We ran DFT-HSE06 on PbSnFe (Ima2, No. 46) (AFM, alternating (110) planes) (remark: doubtful: the cell isn't fully relaxed) and found that its net magnetic moment μ is 0.00 μB/atom.

We ran PBEsol+D3(BJ) on CdCa₂O₂I₂ (C2/m, No. 12) and found that its electron effective mass is 0.33 m_e.

When HfTi₂CrN₄ (R3m, No. 160) (under 2 GPa pressure) is calculated with DFT-r2SCAN, the density of electronic states g(E) within roughly 0.2 eV on either side of the Fermi level is 0.302 states/eV per atom, the spin polarisation near the Fermi level is -15.70 % and the highest spin moment of any atom is 2.586 Bohr magnetons.

We ran DFT-r2SCAN on NbSn2S6 (C2/m) (on the lattice of VSn2S6) and found that its density of electronic states g(E) within roughly 0.2 eV on either side of the Fermi level is 0.211 states/eV per atom.